When vaterite LuBO3 [C2/c] is calculated with r2SCAN, the density ρ is 7.44 g/cc, the energy above the lowest-energy combination of other phases is -42 meV per atom and the cohesive energy of the solid is 7.14 eV/atom. In the lab, LuBO3 (phase not stated) shows a density of 6.9 g/cm³.
When technetium tribromide (TcBr3) [Pmmn, No. 59] is calculated with r2SCAN+rVV10, the density ρ is 5.13 g/cc, the energy above the lowest-energy combination of other phases is 31 meV per atom and the cohesive energy of the solid is 3.27 eV/atom.
We ran r2SCAN on tantala (Ta2O5) [Pmmn, No. 59] and found that its bulk elastic modulus is 215 GPa.
When CsGdSiO4 [I-4, No. 82] is calculated with r2SCAN, the density ρ is 4.03 g/cc and the cohesive energy of the solid is 5.99 eV/atom.
When Rb2HfOF4 [P4/mmm, No. 123] is calculated with r2SCAN+rVV10, the density ρ is 4.68 g/cc, the energy above the lowest-energy combination of other phases is 28 meV per atom and the cohesive energy of the solid is 5.37 eV/atom.
When Dy3CuSiSe7 [P6_3, No. 173] is calculated with r2SCANh (remark: 4f levels left out), the calculated bandgap is 2.5 eV.
When RuO2F [C2/c, No. 15] is calculated with HSE06, the calculated E_g^dir is 1.15 eV.
We ran r2SCAN linear response, mean field on TlFeO2 [R-3c, No. 167] (transition: Néel) and found that its linear-response MFA antiferromagnetic transition temperature T_N is 1498 K.